Simulation summary

r2SCAN meta-GGA predicts that InWO3 [Pm-3m] has an energy of formation of -1.67 eV/atom.

HSE06 hybrid DFT gives tetragonal ZnGa₂SiP₄ [I4̄2m, tetragonal] a calculated band gap of 2.17 eV.

HSE06 hybrid DFT predicts that Sr4HfTi2O10 [Cmce] has a volume of 13.1 Å³/atom.

r2SCAN meta-GGA predicts that W2B [Fddd] has a density of 17.08 g/cm³, an energy above competing phases of 11 meV/atom, a cohesive energy of 7.63 eV/atom and a states at Fermi level of 0.48 per eV per atom. When W2B (tetragonal, I4/mcm) is measured, the density is 17.09 g/cm³ (theoretical (X-ray) density).